Simulation summary

aqueous cleavage of the Si-O bond of Si(CH3)-O at a corner of the cage Si4O6, whose other corners bear H (a cluster model of a low-k organosilicate) by HF2⁻, 3 further explicit waters, etchant at 1 mol/L, associative path by ωB97M-V/C-PCM//B3LYP-D4 (remark: this method missed its lab check; the change with temperature is unreliable) -> log10 of the Eyring rate constant per bond (s⁻¹) at 80 °C and 1 M etchant 3.8
amorphous Si₃N₄ surface with 4.3 NH₂ nm⁻² and 4.3 NH nm⁻², reaction N-H* + MoO2Cl2 → N-MoO2Cl* + HCl at a full inhibitor layer of butyltrihydroxysilane (bound by Si(nBu)(OH)3 + NH2* → SiC4H11O3* + NH3; 3.4 per nm²), 1.16 nm² cell, gas at 10 Pa by transition-state theory on optB88-vdW//r2SCAN+rVV10 (remark: not checked against measurements; an unconfirmed saddle; its edge-sharing tetrahedra may be unusually reactive; one patch of a glass that a learned potential made; the slab has a lower form; with estimated vibrations) -> base-10 logarithm of the unimolecular rate constant from the adsorbed state in s⁻¹ at 400 °C -3.8
amorphous Al₂O₃ film surface carrying 7.2 fluorine atoms per nm², reaction AlCl3* → Al vacancy + AlCl3(g) at a top Al atom (originally bonded to 2 O and 2 F), 1.11 nm² cell by ωB97M-V//r2SCAN+rVV10 (remark: not checked against measurements; a state may be metastable; one patch of a glass that a learned potential made; the surface is metastable, as it has a lower form) -> desorption energy of the etching product 2.13 eV
the 180° domain wall on (100) in polar orthorhombic (Pca21) ZrO2, with the tetragonal pattern reversed and the polar layers in register, at -3% biaxial strain across the polar axis by r2SCAN meta-GGA (remark: not checked against measurements) -> DW energy 105.8 mJ/m², wall-migration energy barrier for a single step of the entire wall, with O moving across the cation plane 44.7 mJ/m², change in polarization across the wall, with oxygen crossing the cation plane 128.5 μC/cm²
CuAl in C2/m, Al vacancy, cell with β = 125° by RPBE + transition-state theory with r2SCAN vibrations (remark: the same calculation in r2SCAN missed its lab check on diffusion in compounds; its lowest form is Cu vacancy plus Cu on Al's site; the path runs obliquely to this direction) -> log10 of the defect diffusion coefficient along the c axis in cm²/s at 300 °C -10.0
Si(111) with every top Si atom bearing a single H, etch step (*Si)3SiF + F2(g) → (*Si)2SiF2 + *SiF (F2 breaking the Si-Si back bond), 1.15 nm² cell by ωB97M-V//r2SCAN+rVV10 (remark: not checked against measurements) -> reaction energy from the separated reactants to the product -7.08 eV
ZnInGaO4 in R3m, Na on Ga's site, ordered model, charge -2, no free-carrier scattering, averaged over directions by HSE06 (partly with r2SCAN force constants) + T-matrix and Boltzmann transport (remark: the same calculation in r2SCAN missed its lab check on dopants that give free carriers; the defect's scattering is probably a little low; the real, disordered material conducts heat much less well) -> lattice contribution to the thermal conductivity at room temperature with 1 × 10¹⁷ defects per cm³ 25.4 W/(m·K), κ_L at room temperature with 1 × 10¹⁸ defects/cm³ 25.3 W/(m·K), k_L (300 K, defect conc. 1e19 cm⁻³) 24.9 W/(m·K), κ_ph (T = 300 K, N_def = 1 × 10²⁰ cm⁻³) 21.9 W/(m·K), lattice thermal conductivity at room temperature for a defect concentration of 1 × 10²¹ cm⁻³ 13.5 W/(m·K)
bare Mo(110), reaction [C4H10O3P]* + Ru(tmm)(CO)3 → [C4H10O3P]Ru(tmm)(CO)2* + CO (Ru(tmm)(CO)3 = tricarbonyl(trimethylenemethane)ruthenium) at a full inhibitor layer of butylphosphonic acid (bound by BuPO3H2 → PC4H10O3* + ½ H2; 5.9 per nm²), 1.54 nm² cell, gas at 10 Pa by transition-state theory on rev-vdW-DF2//r2SCAN+rVV10 (remark: not checked against measurements; from a constrained structure, not a true saddle; the final products' energy is unknown; with estimated vibrations) -> common logarithm of the net per-site reaction rate in s⁻¹ at 150 °C, competition from other reactions ignored -89.5, common logarithm of the net per-site reaction rate in s⁻¹ at 250 °C, competition from other reactions ignored -73.0, common logarithm of the net per-site reaction rate in s⁻¹ at 350 °C, competition from other reactions ignored -61.7
dissociative electron ionisation of an isolated SiHFI molecule into SiHI⁺, atomic fluorine and 2 outgoing electrons by PBE0-D3(BJ)//ωB97X-D3(BJ) (remark: not checked against measurements) -> reaction threshold energy from thermochemistry at 0 K 13.69 eV
HfCl4 adsorbed on bare Ta(110), coverage 0.81 per nm², intact by rev-vdW-DF2 (remark: the same calculation in r2SCAN+rVV10 missed its lab check; partly dissociated, with a bond stretched by over 18%) -> E_ad (negative values indicate attraction to the surface) -2.89 eV
dissociation of adsorbed Ta(NH)Cl₄ to adsorbed TaCl₄ and NH on N-terminated ε-TaN(101̄1) by harmonic transition-state theory on rev-vdW-DF2 (remark: this method missed its lab check on barriers; the barrier may be far too high, as the path may not begin at the reactant's lowest pose) -> 300 °C reverse rate constant per site at unit coverages, log10(k/s⁻¹) -5.8
P42/nmc ZrO₂ containing 12.5 cation% Mo and compensating cation vacancies on 6.25% of the cation sites, stress-free, one quasi-random Zr26Mo4O64 cell by DFT-LDA (remark: not checked against measurements; the tetragonal cell is distorted, and is tetragonal only on average) -> ε_∞ (mean) 5.75
alpha-quartz O₂Si in No. 154, Pd_Si, net spin 2 μB at charge 0 and 1 μB at charge -1, in a metastable form at charge 0 by HSE06 hybrid DFT (remark: a lower state was found; such energies were too low in their lab check) -> vertical emission energy for radiative electron capture at charge state 0 4.04 eV, Franck-Condon photoionization energy for electron release from charge -1 6.05 eV, vertical emission energy for recombination of a valence band hole with the defect in charge state -1 1.77 eV, vertical photoionization energy for hole emission from charge state 0 3.79 eV
In-Ga-Zn oxide (amorphous, 1:4:1 metal atomic ratio), Ga atom (bonded to 4 O; 2.42 Å from the defect) at interstitial H (charge -1; as a hydroxyl; nearest metals Ga at 2.4 Å, Ga at 2.5 Å, In at 2.6 Å, Ga at 2.7 Å and In at 2.9 Å) by r2SCAN meta-GGA (remark: not checked against measurements; a learned potential made the glass; metals trap two of the electrons, and in HSE06 such forms are almost never as stable as charge +1; includes a lasting rearrangement of the glass; without the cell's charged background, about 0.2 eV higher per unit of positive charge; with the core hole its sign may differ) -> initial-state chemical shift of the Ga 1s binding energy from its mean in the defect-free film 0.12 eV, defect-induced initial-state shift in the Ga 1s binding energy of the same atom 0.10 eV
Si substituting for Al at the Σ3 (112)[1-10] symmetric tilt grain boundary in CsCl-type NiAl, 2.49 solute atoms per nm² by LAK + Landauer transport (remark: the same calculation in r2SCAN missed its lab check on pure metals' clean boundaries; may not be converged) -> increase in resistance-area product over the clean boundary 0.040 fΩ m², resistance-area product 0.346 fΩ m², mean reflection coefficient for electrons 26.5 %, Landauer conductance per unit cross-sectional area 0.7678 ×10¹⁵ S/m²
gaseous ZnCp2, name: bis(cyclopentadienyl)zinc by binary-encounter-Bethe (BEB) theory on Hartree-Fock orbitals with an ωB97M-V threshold (remark: not checked against measurements) -> total ionization cross section at an incident electron energy of 50 eV 23.1 Å², total ionization cross section at an incident electron energy of 70 eV 24.4 Å², total ionization cross section at an incident electron energy of 100 eV 23.8 Å², total ionization cross section at an incident electron energy of 200 eV 19.1 Å², total ionization cross section at an incident electron energy of 500 eV 11.5 Å², total ionization cross section at an incident electron energy of 1000 eV 7.09 Å²
gaseous SFBr⁺, doublet, cation of: bromofluorosulfur by ωB97X-D3(BJ) -> S–F distance 1.540 Å, S–Br distance 2.053 Å, Br–S–F angle 105 °
the gas-phase reaction SnF2 → SnF + F by a collision-limit estimate on r2SCAN-D4//PBE0-D3(BJ) (remark: not checked against measurements; spin-orbit coupling is treated only roughly) -> log10 of an upper bound on the high-pressure rate constant in s⁻¹ at 200 °C -40.1, log10 of an upper bound on the high-pressure rate constant in s⁻¹ at 300 °C -30.3, log10 of an upper bound on the high-pressure rate constant in s⁻¹ at 400 °C -23.4
Ru(tmm)(CO)3 adsorbed on Ru/Si-terminated CsCl-type RuSi(110), tmm: trimethylenemethane by rev-vdW-DF2 (remark: this method missed its lab check on binding energies) -> ΔG_ads (harmonic approximation, 200 °C, 10 Pa) 0.79 eV, ΔG_ads (harmonic approximation, 300 °C, 10 Pa) 1.04 eV, ΔG_ads (harmonic approximation, 400 °C, 10 Pa) 1.29 eV
gas-phase dissociative ionization e⁻ + AlMe(NH3) → Al(NH3) + CH3⁺ + 2 e⁻ by r2SCAN-D4//ωB97X-D3(BJ) (remark: not checked against measurements; a structure keeps a stray imaginary mode) -> reaction threshold energy from thermochemistry at 0 K 12.88 eV
As dangling bond (backed by one Al, one Ga and one In) with added Cl near the interface of Al2O3 on As-terminated In0.5Ga0.5As(001), 0.8 Å into the In0.5Ga0.5As from interface 2, the lower As-terminated (001) face of In0.5Ga0.5As against Al2O3 by HSE06 hybrid DFT (remark: one site in one model; the passivant doesn't stay bonded at the defect; the defect moves or rebonds away from this site) -> net spin polarization N↑ − N↓ in charge state -1 1 Bohr magnetons, length of the shortest bond formed by the Cl atom, with Al, charge state -1 2.351 Å, IAO-based partial atomic charge on Cl at total charge -1 -0.27 e, maximum Hirshfeld spin moment on a single atom (As), charge state -1 0.67 Bohr magnetons
otherwise H-covered Si(001) with a (2×1) reconstruction, reaction SiH3CH3(g) → SiH3* + CH3* (dissociative adsorption; SiH3 goes to the Ge atom and CH3 to the Si atom) at neighbouring atoms of two dimers in one row (bare Si and bare Ge), 2.36 nm² cell by RPBE//r2SCAN+rVV10 (remark: r2SCAN+rVV10 missed its lab check on barriers) -> energy barrier measured from the adsorbed state 1.10 eV, relative energy of the transition state (zero = separated reactants) 1.09 eV, activation energy of the reverse reaction 2.82 eV
a regular Si-O bond near the interface of amorphous SiO2 on amorphous InGaZnO4 (model 2), 0.8 Å into the amorphous SiO2 from interface 2, total charge 0, reaction: Si-O + H2 → Si-H + H-O by r2SCAN meta-GGA (remark: one path at one site in one model; more than one step, with one saddle converged; not checked against measurements) -> forward activation energy 1.70 eV, reverse reaction barrier 0.24 eV
a shorted capacitor of wurtzite Al0.67Sc0.33N (0001) between Al(111) electrodes, 8 cation planes thick, ordered alloy with zigzag chains of the rarer cation, fcc Al strained to fit the film, abrupt single-domain model, with 1/3 N removed for each outermost cation at its top interface, polarized away from the top interface, at the interface that the polarization points away from by r2SCAN+rVV10 (remark: not checked against measurements) -> vertical distance between the outermost film cations and the electrode's surface plane 2.73 Å, intralayer buckling of the electrode's 1st layer 0.72 Å, electrode Bader charge (half nearest the interface) 3.07 e/nm², Bader atomic charge averaged over the film's outermost N atoms -2.32 e, maximum height of the film's N atoms above its outermost cation plane 0.54 Å